DFT results

When atomic C on Mo(321) is calculated with rev-vdW-DF2, the shortest bond from adsorbate C to surface Mo is 2.08 Å.